First-principles data

1. ZrMoCN in R3m, #160, under 12 GPa: DFT-LDA calculated VBM–CBM gap 0.00 eV
2. Hf₂CSe MAX phase, under biaxial strain of +1.6% in the (0001) plane: MGGAC calculated VBM–CBM gap 0.00 eV
3. YbNi2As2 in I4/mmm, +2% biaxial strain in the (100) plane: HSE06 hybrid DFT calculated VBM–CBM gap 0.00 eV
4. WMoTe₄ in Cmm2, #35: rMS-RPBEl calculated VBM–CBM gap 1.02 eV
5. Ge2Cd2SeTe3 in P3m1, on the lattice of Ge2Zn2SeTe3: rev-vdW-DF2 calculated VBM–CBM gap 0.00 eV
6. Cs₂TlCl₅ in I4mm, #107: DFT (PBEsol) calculated VBM–CBM gap 2.23 eV
7. AuSbSn in R-3m, #166, at the lattice parameters of CuSbSn: DFT-LDA calculated VBM–CBM gap 0.00 eV
8. K₃Ag₃SbAs in R3m, #160, under 4.5 GPa: GW (G₀W₀@HSE06) calculated VBM–CBM gap 1.56 eV
9. Li₂MgF₄ in Cmmm, #65: r2SCAN meta-GGA calculated VBM–CBM gap 9.02 eV
10. KTlI₂ in R-3m, #166: N12 calculated VBM–CBM gap 3.02 eV
11. InSeO₃Cl in P2₁/m, #11: HSE06 hybrid DFT calculated VBM–CBM gap 4.12 eV
12. Sc₂Te₃ in Fddd, #70, under 0.5 GPa: r2SCAN meta-GGA calculated VBM–CBM gap 0.31 eV
13. Cu2CdGeSe3Te in Cm: TASK calculated VBM–CBM gap 0.46 eV
14. Cu₂ZnGeTe₄ in Aem2, #39: HSE12s calculated VBM–CBM gap 0.00 eV
15. Sn₄SiCGe₄ in P1, #1, under 2 GPa: GAM calculated VBM–CBM gap 0.18 eV
16. C2P2O6S2 in C2/c, at 6 GPa: r2SCAN meta-GGA calculated VBM–CBM gap 2.03 eV
17. Zr2Si3Ge in Amm2, on the lattice of W2Si3Ge: AM05 calculated VBM–CBM gap 0.00 eV
18. AlSeCl in Pmmn, at 2 GPa: HSE06+D3 (remark: doubtful: two programs disagree under rev-vdW-DF2) calculated VBM–CBM gap 1.99 eV
19. NbMo₈ in I4/mmm, #139: HSE06 hybrid DFT calculated VBM–CBM gap 0.00 eV
20. Sc4CoCu3 in P4/mmm, -1.2% biaxial strain in the (001) plane: HSE06 hybrid DFT calculated VBM–CBM gap 0.00 eV
21. AlCrRh₄Ga₂ in P4/mmm, #123, under 9 GPa: HSE06 hybrid DFT calculated VBM–CBM gap 0.00 eV
22. perovskite KZnF₃ in Pm-3m, #221, under biaxial strain of -1.2% in the (110) plane: WC calculated VBM–CBM gap 3.68 eV
23. Na₂ScSbTe₄ in P2/m, #10: DFT (PBEsol) calculated VBM–CBM gap 0.95 eV
24. SrMgO₄ in C2, #5, under biaxial strain of +1.5% in the (100) plane: mBJ calculated VBM–CBM gap 5.41 eV